Simulation summary

[r2SCAN ΔSCF] non-crystalline In–Ga–Zn oxide with [In]:[Ga]:[Zn] = 4:1:1, In atom (neighbours O at 2.06, 2.09, 2.11, 2.13 and 2.21 Å; nearest metal Ga at 3.13 Å; 2.48 Å from the defect) at an O vacancy (charge +2; the missing O was bonded to 3 In and 1 Ga; nearest metals Ga at 2.1 Å, In at 2.5 Å, In at 2.5 Å, In at 2.6 Å and Zn at 2.8 Å) (remark: not checked against measurements; a learned potential made the glass; without the cell's charged background, about 0.2 eV higher per unit of positive charge): core-level In 3d binding-energy shift (relative to its element's mean in the defect-free film) = 0.27 eV
[r2SCAN ΔSCF] amorphous InGaZnO4 generated with a cooling rate of 270 K/ps, In atom (with a share of the trapped electrons; neighbours O at 2.05, 2.12, 2.17 and 2.18 Å; nearest metal In at 3.05 Å; 4.28 Å from the defect) at interstitial H (charge -1; as a hydroxyl; nearest metals Zn at 2.3 Å, In at 2.5 Å, In at 2.6 Å, In at 2.7 Å and In at 2.9 Å) (remark: not checked against measurements; a learned potential made the glass; metals trap two of the electrons, and in HSE06 such forms are almost never as stable as charge +1; without the cell's charged background, about 0.2 eV higher per unit of positive charge): core-level In 3d binding-energy shift (relative to its element's mean in the defect-free film) = -0.34 eV
[LAK ΔSCF on r2SCAN geometries] non-crystalline In–Ga–Zn oxide with [In]:[Ga]:[Zn] = 4:2:3, In atom (with a share of the trapped electrons; neighbours O at 2.18, 2.19, 2.20 and 2.30 Å; nearest metal In at 3.03 Å; 1.41 Å from the defect) at an O vacancy holding one H (charge -1; as H on metal; the missing O was bonded to 1 In, 1 Ga and 2 Zn; nearest metals In at 1.4 Å, In at 2.1 Å, In at 2.1 Å, Zn at 3.0 Å and Ga at 3.4 Å) (remark: not checked against measurements; a learned potential made the glass; metals trap two of the electrons, and in HSE06 such forms are almost never as stable as charge +1; without the cell's charged background, about 0.2 eV higher per unit of positive charge): core-level In 3d binding-energy shift (relative to its element's mean in the defect-free film) = -0.41 eV
[r2SCAN ΔSCF] am-In2O3, In atom (neighbours O at 2.02, 2.08, 2.12, 2.20 and 2.24 Å; nearest metal In at 3.22 Å; 2.21 Å from the defect) at an O vacancy (charge +2; the missing O was bonded to 3 In; nearest metals In at 2.2 Å, In at 2.4 Å, In at 2.6 Å, In at 3.2 Å and In at 3.6 Å) (remark: not checked against measurements; a learned potential made the glass; without the cell's charged background, about 0.2 eV higher per unit of positive charge): core-level In 3d binding-energy shift (relative to its element's mean in the defect-free film) = 0.17 eV
[r2SCAN ΔSCF] amorphous In-Ga-Zn oxide (In:Ga:Zn = 2:1:2), In atom (with a share of the trapped electrons; neighbours O at 2.16, 2.26, 2.28, 2.34 and 2.65 Å; nearest metal Ga at 2.59 Å; 4.85 Å from the defect) at interstitial H (charge -1; as a hydroxyl; nearest metals Zn at 2.3 Å, Ga at 2.5 Å, Ga at 2.5 Å, Zn at 2.6 Å and Zn at 2.8 Å) (remark: not checked against measurements; a learned potential made the glass; metals trap two of the electrons, and in HSE06 such forms are almost never as stable as charge +1; without the cell's charged background, about 0.2 eV higher per unit of positive charge): core-level In 3d binding-energy shift (relative to its element's mean in the defect-free film) = -0.14 eV
[LAK ΔSCF on r2SCAN geometries] amorphous indium-gallium oxide (1:1 In:Ga), In atom (with a share of the trapped electrons; neighbours O at 2.12, 2.14 and 2.16 Å; H at 2.11 Å; nearest metal In at 2.83 Å; 2.11 Å from the defect) at an O vacancy holding one H (charge -1; as H on metal; the missing O was bonded to 2 In and 1 Ga; nearest metals Ga at 1.7 Å, In at 2.3 Å, In at 2.4 Å, Ga at 3.1 Å and In at 3.2 Å) (remark: not checked against measurements; a learned potential made the glass; metals trap two of the electrons, and in HSE06 such forms are almost never as stable as charge +1; without the cell's charged background, about 0.2 eV higher per unit of positive charge): core-level In 3d binding-energy shift (relative to its element's mean in the defect-free film) = -0.15 eV
[LAK ΔSCF on r2SCAN geometries] amorphous indium-gallium oxide (3:1 In:Ga), In atom (neighbours O at 2.05, 2.12, 2.16, 2.18 and 2.23 Å; nearest metal Ga at 2.99 Å), sample 1, generated by quenching, no defect introduced (remark: not checked against measurements; a learned potential made the glass): core-level In 3d binding-energy shift (relative to its element's mean in the defect-free film) = 0.15 eV
[LAK ΔSCF on r2SCAN geometries] non-crystalline In–Ga–Zn oxide with [In]:[Ga]:[Zn] = 2:1:1, In atom (with a share of the trapped electrons; neighbours O at 2.10, 2.18, 2.35 and 2.52 Å; nearest metal Ga at 2.77 Å; 2.86 Å from the defect) at interstitial H (charge -1; as a hydroxyl; nearest metals Ga at 2.4 Å, Zn at 2.6 Å, Ga at 2.6 Å, Ga at 2.6 Å and In at 2.9 Å) (remark: not checked against measurements; a learned potential made the glass; the structure isn't a minimum in HSE06; metals trap two of the electrons, and in HSE06 such forms are almost never as stable as charge +1; includes a lasting rearrangement of the glass; without the cell's charged background, about 0.2 eV higher per unit of positive charge): core-level In 3d binding-energy shift (relative to its element's mean in the defect-free film) = 0.22 eV
[LAK ΔSCF on r2SCAN geometries] non-crystalline In–Ga–Zn oxide with [In]:[Ga]:[Zn] = 1:3:2, In atom (with a share of the trapped electrons; neighbours O at 2.10, 2.10, 2.16, 2.43 and 2.59 Å; nearest metal Ga at 2.60 Å; 2.71 Å from the defect) at interstitial H (charge -1; as a hydroxyl; nearest metals Zn at 2.4 Å, In at 2.7 Å, Ga at 2.7 Å, Zn at 2.7 Å and In at 2.8 Å) (remark: not checked against measurements; a learned potential made the glass; metals trap two of the electrons, and in HSE06 such forms are almost never as stable as charge +1; includes a lasting rearrangement of the glass; without the cell's charged background, about 0.2 eV higher per unit of positive charge): core-level In 3d binding-energy shift (relative to its element's mean in the defect-free film) = -0.80 eV
[LAK ΔSCF on r2SCAN geometries] amorphous indium-zinc oxide (5:1 In:Zn), In atom (neighbours O at 2.05, 2.07, 2.09 and 2.11 Å; H at 1.93 Å; nearest metal Zn at 3.11 Å; 1.93 Å from the defect) at interstitial H (charge -1; as H on metal; nearest metals In at 1.9 Å, In at 2.3 Å, Zn at 2.6 Å, Zn at 2.9 Å and In at 3.2 Å) (remark: not checked against measurements; a learned potential made the glass; usually not the lowest form at this charge; without the cell's charged background, about 0.2 eV higher per unit of positive charge): core-level In 3d binding-energy shift (relative to its element's mean in the defect-free film) = -0.87 eV
[LAK ΔSCF on r2SCAN geometries] non-crystalline In–Ga–Zn oxide with [In]:[Ga]:[Zn] = 5:1:3, In atom (with a share of the trapped electrons; neighbours O at 2.21, 2.21, 2.22, 2.22 and 2.27 Å; nearest metal In at 2.84 Å; 2.5 Å from the defect) at an O vacancy holding one H (charge -1; as H on metal; the missing O was bonded to 3 In and 1 Zn; nearest metals In at 1.9 Å, Zn at 2.3 Å, In at 2.3 Å, In at 2.5 Å and In at 3.7 Å) (remark: not checked against measurements; a learned potential made the glass; it may ionize in a larger cell; metals trap two of the electrons, and in HSE06 such forms are almost never as stable as charge +1; without the cell's charged background, about 0.2 eV higher per unit of positive charge): core-level In 3d binding-energy shift (relative to its element's mean in the defect-free film) = -0.48 eV
[LAK ΔSCF on r2SCAN geometries] non-crystalline In–Ga–Zn oxide with [In]:[Ga]:[Zn] = 10:1:1, In atom (with a share of the trapped electrons; neighbours O at 2.16, 2.23, 2.33 and 2.55 Å; nearest metal In at 3.20 Å; 3.32 Å from the defect) at interstitial H (charge -1; as a hydroxyl; nearest metals In at 2.5 Å, In at 2.8 Å, In at 2.8 Å, Ga at 2.8 Å and Zn at 2.9 Å) (remark: not checked against measurements; a learned potential made the glass; it may ionize in a larger cell; metals trap two of the electrons, and in HSE06 such forms are almost never as stable as charge +1; includes a lasting rearrangement of the glass; without the cell's charged background, about 0.2 eV higher per unit of positive charge): core-level In 3d binding-energy shift (relative to its element's mean in the defect-free film) = -0.64 eV
[PBEsol ΔSCF on HSE06 geometries] amorphous HfO2 on an amorphous In2O3 substrate, In atom (bonded to 4 O at 2.02 to 2.06 Å; 3.6 Å from the defect's centre; 2.7 Å into the amorphous In2O3 from the interface) at an O vacancy with added 2 H (charge +4; 0.3 Å into the amorphous In2O3 from the interface) in a stack (remark: atoms' shifts narrowly missed their lab check; one small model of the interface; includes a wider rearrangement of the stack; atoms move off their sites; the passivant doesn't stay bonded at the defect): core-level In 3d binding-energy shift (relative to the same atom without the defect) = 0.60 eV, initial-state part of the In 3d shift (relative to the same atom without the defect) = 0.60 eV, final-state (screening) part of the In 3d shift (relative to the same atom without the defect) = 0.00 eV